reactant complex of the gas-phase ligand exchange Ni(EtCp)2 + Al(CH3)3 → Ni(EtCp)(CH3) + Al(EtCp)(CH3)2, on the triplet surface | ωB97X-D3(BJ) | Ni–C distance (bond broken in the reaction): 2.18 angstrom | Mayer bond index of the Ni-C bond that the reaction cleaves: 1.72 | Al–C distance (bond broken in the reaction): 1.96 angstrom | Mayer bond index of the Al-C bond that the reaction cleaves: 1.06 | distance between the Ni and C atoms that become bonded in the reaction: 5.06 angstrom | Mayer bond order of the new Ni–C bond made by the reaction: 0.00